## Mg₂Ir₃Zn₃ (010) surface [Amm2], slab thickness = 17.8 Å
r²SCAN+SOC results
remark: doubtful: it includes the strain energy of another functional's geometry
surface energy σ: 1.57 J m-2